r2SCAN gives the (11-20) surface of WSiC2 [R3m] (6.2 Å film) an electron affinity of 4.55 eV.